DFT results

SrAg2SnS3Se (P1), bismuth-for-tin substitution, 1 in 4 by HSE06 hybrid DFT → calculated widest gap near the Fermi level 0.993 eV, calculated gap between filled and empty levels 0.000 eV
Ag2InNiF8 (P2/m) by r2SCAN+rVV10 → lattice constant a 5.145 Å, lattice constant b 6.417 Å, lattice constant c 5.163 Å